Calculated properties

Q: What does PBEsol, with HSE06's band energies give for 6R-lead(II) iodide (carriers: electrons)?
A: The mobility of electrons along the most favourable axis, calculated with full matrix elements is 48 cm²/Vs, the in-plane electron mobility (ab plane) is 48 cm²/Vs, the mobility of electrons along the unique axis c of a uniaxial crystal is 19 cm²/Vs, the n-type weighted mobility μn(md*/m0)^(3/2) is 18 cm²/Vs, the electron momentum scattering time is 10 fs and the n-type Seebeck coefficient magnitude predicted by that model for 10¹⁸ carriers/cm³ is 410 μV K⁻¹.

Q: What does PBEsol, with HSE06's band energies give for CsYO2 (R-3m, #166) (carriers: electrons)?
A: The mobility of electrons along the most favourable axis, calculated with full matrix elements is 79 cm²/Vs, the μe ⊥ c (tetragonal, trigonal or hexagonal) is 79 cm²/Vs, the mobility of electrons along the unique axis c of a uniaxial crystal is 39 cm²/Vs, the n-type weighted mobility μn(md*/m0)^(3/2) is 84 cm²/Vs, the electron momentum scattering time is 19 fs and the n-type Seebeck coefficient magnitude predicted by that model for 10¹⁸ carriers/cm³ is 490 μV K⁻¹.